Computed values

When a LuYSe2F2(11-20) slab [R-3m] (8.1-Å-thick slab) is calculated with hybrid DFT (HSE06), the electron affinity is 2.66 eV.
We ran HSE06@PBE on the (11-20) surface of NaYS2 [R-3m] (5.9 Å film) and found that its electron affinity is 2.30 eV.
As measured, HfO2 (phase not stated) has an electron affinity of 2.5 eV. When a rutile hafnium dioxide(100) slab (12.0-Å-thick slab) is calculated with HSE06@PBE, the electron affinity is 3.02 eV.
When a free-standing 2D crystal of BiSb3Te6 [Cm] (N = 2 layers) is calculated with hybrid DFT (HSE06), the electron affinity is 4.22 eV.
We ran DFT-PBEsol on a ZrSiC2(11-20) slab [R3m] (9.9-Å-thick slab) and found that its electron affinity is 2.60 eV.
We ran DFT (LDA) on a Cd2SSe(11-20) slab [R-3m] (7.9-Å-thick slab) and found that its electron affinity is 5.35 eV.
We ran hybrid DFT (HSE06) on a wurtzite magnesium telluride(11-20) slab (11.5-Å-thick slab) and found that its electron affinity is 2.95 eV.
When a free-standing 2D crystal of ZnMgCl4 [C2/m] (1 ML) is calculated with PBEsol+D3(BJ), the electron affinity is 3.35 eV.
When the (110) surface of TiRuTe [F-43m] (4.3 Å film) is calculated with DFT (r2SCAN), the electron affinity is 3.81 eV.
When a sheet of W2SSe3 [P21/m] (2 layers) is calculated with HSE06@PBE, the electron affinity is 3.62 eV.
We ran DFT-PBE on the (11-20) surface of Hg2SeTe [R3m] (9.0 Å film) and found that its electron affinity is 4.42 eV.
In experiments on Al2O3 (phase not stated), the electron affinity is 1.92 eV. We ran DFT-PBEsol on the (11-20) facet of aluminium oxide (Al2O3) [R3m] (9.1-Å-thick slab) and found that its electron affinity is 3.40 eV.
When the (0001) facet of scandium(III) oxide (Sc2O3) [R-3c] (7.1-Å-thick slab) is calculated with DFT-PBEsol, the electron affinity is 3.60 eV.
When the (111) surface of antifluorite K2Se [Fm-3m] (17.2 Å film) is calculated with DFT-PBE, the electron affinity is 1.19 eV.
When a free-standing 2D crystal of MoWS4 is calculated with DFT-PBE, the electron affinity is 3.98 eV.
When TiO2 (rutile, P42/mnm) is measured, the electron affinity is 3.9 eV (approximate). We ran DFT (LDA) on the (010) surface of brookite TiO2 [Pbca] (4.6 Å film) and found that its electron affinity is 5.16 eV.